First-principles data

Compound & System & Method & Remark & Isotropic ⁸⁹Y hyperfine coupling a [MHz] & Axial ⁸⁹Y hyperfine coupling b (A∥ = a + 2b) [MHz] \\
\hline
C-type yttrium sesquioxide & Si_Y-Si_Y complex, charge +1, spin 1/2, on the Y site with 6 O at a mean 2.28 Å and the Y site with 6 O at a mean 2.28 Å, about C1 symmetry, nucleus: Y with 6 O at 2.25 to 2.81 Å, 3.82 Å from the atom with the most spin & DD-PBE0 on HSE06 geometries & hardly checked against measurements for such a metal; this charge is never the stable one; the orbital term is left out, and may be large; the isotropic part lacks core polarization & -66.3 & -5.36 \\